First-principles data

When orthorhombic La2In2O2Se3S (Pmc21, orthorhombic) is calculated with SevenNet-0 (machine-learned potential), the formation energy is -1.70 eV/atom.